Calculated properties

Experiment gives RbF (phase not stated) a band gap of 10.3 eV (single crystal, direct). Within WC, RbF in No. 221 is found to have a calculated energy gap of 5.8 eV.
Within PBEsol, AsNbO4 in Cmmm is found to have an E_form of -1.9 eV atom⁻¹.
Within HSE06, Cd2SSe in P3m1 is found to have a calculated E_g^dir of 1.793 eV.
Within PBEsol, Zn₂CdO₃ in No. 119 (biaxial ε_∥ = +0.75%, (001) plane) is found to have a lattice parameter a of 3.341 angstrom, a cell length c of 14.21 angstrom, a mass per unit volume of 6.098 g/cc, a mean nearest-neighbour (NN) spacing of 2.017 angstrom, a min. O–1NN distance of 1.983 angstrom and a largest O–ligand distance in the first coordination shell of 2.188 angstrom.
alpha-MgCl2 in R-3m was studied in PET-OMat-S+D3(BJ) (machine-learned potential), where its shear modulus (VRH average) equals 15.61 GPa, its VRH Young's modulus equals 39.05 GPa, its single-crystal elastic constant C11 equals 72.16 GPa, its single-crystal elastic constant C12 equals 19.00 GPa, its single-crystal elastic constant C13 equals 9.48 GPa and its single-crystal elastic constant C33 equals 33.90 GPa.
Within PBEsol, a 2D form of Bi₂Se₃ is found to have an average electron effective mass of 0.14 m_e.
Within Stillinger-Weber (force field), Cd₃SSeTe in No. 156 is found to have a minimum optical phonon frequency ω_min at the Γ point (imaginary modes negative) of 54.06 cm⁻¹.
As measured, Fe0.25Ni0.75 (Pm-3m) has an ordered moment of 3.1 μB (single crystal, for Fe, 300 K, atomically ordered, neutron scattering). Ni3Fe in I4/mmm was studied in PBEsol, where its density of states within about 0.2 eV of the Fermi energy equals 0.989 states/eV per atom, its ⟨v_F⟩ equals 2.420 10⁵ m/s, its spin polarization P close to the Fermi level equals -67.18 % and its max. atomic spin moment m_s equals 2.741 μB.
Ti₂NbHfO₈ in No. 8 was studied in SevenNet-l3i5 (machine-learned potential), where its E_form equals -3.0 eV atom⁻¹.
Within PBEsol, CuPt-type In₀.₅Ga₀.₅As (biaxial ε_∥ = -1.5%, (0001) plane) is found to have a cell volume per atom of 25 Å³/atom.
ordered Mg₀.₅Zn₀.₅O in No. 160 was studied in PBEsol, where its cell volume per atom equals 12 Å³/atom.
Ru2Ni in P4/nmm (-1% biaxial strain in the (100) plane) was studied in vdW-DF, where its density of states within about 0.2 eV of the Fermi energy equals 1.278 states/eV per atom.